First-principles data

Task: estimate the PBEsol result for a NaIrS₂(112̄0) slab in #164 (3.6 Å slab).
Answer: work function 4.56 eV

Task: estimate the MVS result for a neutral In-on-Au antisite (site 2 of 2) in PdAu4In2 in Cmmm (28-atom cell).
Answer: density of states within about 0.4 eV of the Fermi level 0.342 states/eV per atom

Task: estimate the HSE06 result for a Fe dopant on a Pt site (site 2 of 2) in Hf₂Pt₂Se₃Te₅ in #1 (1 out of 4).
Answer: density of states within about 0.4 eV of the Fermi level 0.167 states/eV per atom, spin polarisation near the Fermi level 36.29 %, net spin moment of the cell 2.067 μB and largest spin moment on one atom 2.885 μB

Q: What does r2SCAN give for a CaPt₂(101̄0) slab in #194 (13.9 Å slab)?
A: The surface energy is 1.35 J/m².

Task: estimate the LDA result for the (110) surface of MnGa2O4 in C2/m (14.3 Å film) (remark: not the ground state).
Answer: largest spin moment on one atom 4.757 μB

Task: estimate the HISS result for a free-standing 2D crystal of MoSeTe in #44 (2-layer).
Answer: calculated band gap 1.55 eV

Task: estimate the r2SCAN result for a LaTi₂Rh₂(100) slab in #139 (8.5 Å slab).
Answer: density of states within about 0.2 eV of the Fermi level 1.293 states/eV per atom

Q: What does r2SCAN give for VNi₆Ge₆ in #191?
A: The density of states within about 0.4 eV of the Fermi level is 0.477 states/eV per atom, the spin polarisation near the Fermi level is -10.32 % and the largest spin moment on one atom is 2.088 μB.

Task: estimate the PBEsol result for a Ga dopant on a B site in Ni₃Zn₂B in #12 (1 out of 6).
Answer: density of states within about 0.4 eV of the Fermi level 0.417 states/eV per atom

Q: What does HSE06 give for a Cd dopant on a Ga site (2-fold site) in ScNiGa₄ in #11 (1 out of 16)?
A: The density of states within about 0.4 eV of the Fermi level is 0.241 states/eV per atom.

Q: What does HSE06 give for a Ga₂SnBi₂(101) slab in #139 (3.7 Å slab) (remark: doubtful: it includes the strain energy of another functional's geometry)?
A: The surface energy is 0.44 J/m².

Task: estimate the r2SCAN result for GdAlF6 in Fm-3m (remark: doubtful).
Answer: hole mass (harmonic mean over directions) 3.999 m_e

Q: What does mBEEF give for a neutral Cu antisite on the Te site in Cu₂ZnSiSe₃Te in #8 (32-atom supercell, referenced to the pure elements) (remark: doubtful: it includes the strain energy of another functional's geometry)?
A: The formation energy is 2.65 eV.

Task: estimate the r2SCAN+rVV10 result for a free-standing 2D crystal of IrNiSe₄ in #12 (2-layer).
Answer: density of states within about 0.2 eV of the Fermi level 0.560 states/eV per atom

Q: What does PBEsol give for Ir₂AuZn₄ in #65?
A: The density of states within about 0.4 eV of the Fermi level is 0.310 states/eV per atom.

Q: What does SOGGA give for Ba₂Sr₂TiCoO₈ in #38?
A: The magnetic moment is 0.07 μB per atom.

Q: What does PBEsol give for a neutral Cs vacancy in CsLaTe₂ in #166 (28-atom supercell, referenced to the pure elements)?
A: The formation energy is 3.00 eV.

Q: What does HSE06 give for a neutral Hg interstitial in Hg5ZnS6 in P3m1 (36-atom cell, from the pure elements) (remark: doubtful: it includes the strain energy of another functional's geometry)?
A: The formation energy is 1.80 eV.

Task: estimate the r2SCAN+D3(BJ) result for Ti2NbZn3 in P4/mmm.
Answer: volume 15.1 Å³ per atom

Task: estimate the PBEsol result for a neutral O vacancy (4-fold site) in BaMg₂As₂O₈ in #148 (52-atom supercell, referenced to the pure elements).
Answer: formation energy 2.18 eV

Task: estimate the PBEsol+DMFT result for Sr4MoWO8 in Cmmm.
Answer: largest lasting moment of a d shell in the paramagnet 1.746 μB, largest instantaneous moment of a d shell 2.272 μB and mass enhancement of the quasiparticles 2.706

Task: estimate the r2SCAN result for a neutral Ge antisite on the Sn site (site 1 of 2) in SnGe₅ in #156 (simulation box of 48 atoms).
Answer: mean outward shift of the defect site's first shell of neighbours -0.123 Å and largest shift of a host atom 0.138 Å

Q: What does r2SCAN give for a Ni₃Fe(112̄0) slab in #166 (7.4 Å slab)?
A: The density of states within about 0.2 eV of the Fermi level is 0.913 states/eV per atom, the spin polarisation near the Fermi level is -64.36 % and the largest spin moment on one atom is 3.235 μB.

Q: What does SCAN give for ZrNbFe₂P₂ in #31?
A: The density of states within about 0.4 eV of the Fermi level is 0.577 states/eV per atom.

Task: estimate the HSE06 result for a Se dopant on an O site (4-fold site) in LuTaO₄ in #13 (1 out of 16).
Answer: substitution energy 5.33 eV

Task: estimate the HSE06 result for a Br dopant on a Se site (site 2 of 3) in HfSn₃S₅Se₃ in #8 (1 out of 6) (remark: doubtful: it includes the strain energy of another functional's geometry).
Answer: substitution energy -0.12 eV

Q: What does r2SCAN give for a neutral Zn vacancy (site 2 of 3) in HgZn₅Te₆ in #115 (simulation box of 24 atoms) (remark: doubtful: the moment doesn't fit the electron count, so bands are partly filled on this k-mesh)?
A: The net spin moment of the cell is 0.735 μB and the largest spin moment on one atom is 0.151 μB.

Q: What does HSE06 give for a VRuRhZn(110) slab in #216 (4.2 Å slab)?
A: The calculated band gap is 0.00 eV.

Q: What does r2SCAN give for K₃AgH₄ in #44?
A: The formation energy is -0.16 eV per atom.

Q: What does LDA give for a N dopant on a S site (4-fold site) in Fe₂AgS₃ in #64 (1 out of 12)?
A: The density of states within about 0.4 eV of the Fermi level is 0.753 states/eV per atom.

Q: What does PBEsol give for Fe3Al in I4/mmm?
A: The magnetic moment is 1.43 μB per atom.
Experimentally, Fe3Al (Fm-3m) has a saturation moment per atom of 1.3 μB.

Q: What does PET-OMat-S (machine-learned potential) give for HgSb₂SeSCl₂ in #8 (remark: doubtful: it relaxed to a cell whose proportions differ from the given one's by over 8%)?
A: The volume is 31.6 Å³ per atom.